Simulation summary

Within PBEsol, Fe5Co2Ni5 (space group C2/m) is found to have a total magnetic moment per atom of 1.61 μB/atom.

YPt2Si (space group P63/mmc) was studied in r2SCAN, where its V/N equals 18.1 Å^3/atom.